Simulation summary

Compound  Space group  Method  Average electron effective mass [m_0]
Ba8Sb3AsH4  I4mm  r2SCAN  0.26